{"compound": "triclinic O11S4", "space_group": "P1", "method": "r2SCAN+rVV10", "formation enthalpy [eV/atom]": -1.12}